DFT results

formula  case  functional  remark  valence band maximum below the vacuum level [eV]
WMoS₄  two-dimensional structure  PBE  -  5.81
W2SSe3  sheet  PW91  doubtful  5.16
InGaS₂  two-dimensional structure, uniaxial strain of +3% in the sheet plane, transverse to the shortest primitive vector, no Poisson relaxation  PBE+D3(BJ)  doubtful  6.11
GeS  two-dimensional structure  HSE06@PBE  -  4.69
HfO₂  two-dimensional structure  HSE06  -  9.06
Al₅InTe₃Se₃  two-dimensional structure, strained +2% along both in-plane axes  r2SCAN  doubtful  5.49
CdZnCl₄  two-dimensional structure, strained +3.6% along both in-plane axes  PBE  -  7.97
SnSSe  two-dimensional structure  PBE  doubtful  6.61
WMoSe₄  two-dimensional structure, uniaxially strained in-plane by +2.25%, normal to a shortest lattice vector  SCAN  -  5.46
Sc2Te3  sheet, -1% uniaxial strain along a shortest lattice vector  HSE06  -  5.69
Bi₂S₃  two-dimensional structure  PBEsol+D3(BJ)  -  6.29
MoS₃  two-dimensional structure, -0.75% uniaxial strain along the shortest lattice vector  HSE06  doubtful: the cells may differ in a second way, such as a distortion that only some of them made, so their differences needn't come from the stated change  7.17
Sb₄Se₃Te₃  two-dimensional structure, +0.75% uniaxial strain along the shortest lattice vector  LAK  -  5.22
SnGeSb4Te8  sheet, -1% uniaxial strain along a shortest lattice vector  HSE03  -  4.89
BN  two-dimensional structure  HSE06@PBE  -  6.64
Mn₂AsPS₆  two-dimensional structure  PBEsol  doubtful  4.86
WSeTe  two-dimensional structure, uniaxially strained in-plane by +1%, normal to a shortest lattice vector  HSE06  -  5.15